First-principles data

PBE predicts that LaNaTe$_{2}$ [No. 227] has a crystal density of 4.91 g/cm³, an energy above the lowest-energy combination of other phases of -49 meV/atom and an atomisation energy per atom of 3.94 eV atom⁻¹.